HSE06 on r2SCAN geometries run on reduced-density amorphous InGaZnO4 (ρ = 5.53 g cm⁻³), O atom (bonded to 3 In at 2.01 to 2.59 Å), defect-free, melt-quenched sample 4 (remark: such values missed their lab check; a learned potential made the glass) finished: NQCC C_Q for ¹⁷O = 5.13 MHz